Calculated properties

1. Ag1 Ge1 In1 Te4 (I-4), indium monovacancy: HSE06 (remark: further charges may be stable) (−/+) thermodynamic transition level above the valence band edge 0.17 eV, (−/+) thermodynamic transition level below the conduction band edge 1.17 eV, (3−/−) thermodynamic transition level above the valence band edge 1.09 eV, (3−/−) thermodynamic transition level below the conduction band edge 0.26 eV
2. Mg3 O8 V2 (R-3m), molybdenum at the vanadium position: r2SCAN with HSE06 band edges (0/+) thermodynamic transition level above the valence band edge 3.91 eV, (0/+) thermodynamic transition level below the conduction band edge 1.07 eV
3. Hf1 O4 Zr1 (Pc), tantalum at the hafnium position, ordered arrangement of the alloy atoms: PBE0 (0/+) thermodynamic transition level above the valence band edge 5.03 eV, (−/0) thermodynamic transition level above the valence band edge 5.48 eV
4. Au3 S3 Sb1 (R3c), sulfur monovacancy: HSE06 (remark: further charges may be stable) (0/2+) thermodynamic transition level above the valence band edge 0.39 eV, (0/2+) thermodynamic transition level below the conduction band edge 1.62 eV, (2−/0) thermodynamic transition level above the valence band edge 1.61 eV, (2−/0) thermodynamic transition level below the conduction band edge 0.40 eV
5. Li4 Nb3 O12 Ta1 (R3), tantalum monovacancy: DD-RSH-CAM (−/0) thermodynamic transition level above the valence band edge 3.05 eV, (−/0) thermodynamic transition level below the conduction band edge 3.19 eV, (5−/−) thermodynamic transition level above the valence band edge 3.26 eV, (5−/−) thermodynamic transition level below the conduction band edge 2.98 eV
6. Ag1 As3 Rb2 Se6 (P2_1/c), barium at the rubidium position, Wyckoff position 4e at (0.28, 0.63, 0.61): DD-RSH-CAM (remark: further charges may be stable) (0/+) thermodynamic transition level above the valence band edge 2.32 eV, (0/+) thermodynamic transition level below the conduction band edge 0.31 eV
7. β-Ga2O3 (C2/m), chlorine at the oxygen position next to sulfur at the oxygen position: r2SCAN (+/3+) thermodynamic transition level above the valence band edge 0.42 eV
8. Ba2 S4 Ti1 (P2_1/m), barium self-interstitial: HSE06 (remark: further charges may be stable) (+/2+) thermodynamic transition level above the valence band edge 2.54 eV, (+/2+) thermodynamic transition level below the conduction band edge 0.76 eV